Simulation summary

Calculations on gaseous Mn(NH2)(CO)3⁻ (doublet, anion of: amidotricarbonylmanganese) with ωB97X-D3(BJ) yield a distance between the manganese and nitrogen atoms of 1.882 angstrom, a distance from the Mn centre to the nearest ligand C atom of 1.777 angstrom, a longest Mn–C distance from the central atom to a ligand of 1.788 angstrom, a smallest ∠(C–Mn–C) of 90 deg, a widest C–Mn–C angle of 99 deg and a minimum C-Mn-N angle of 114 deg.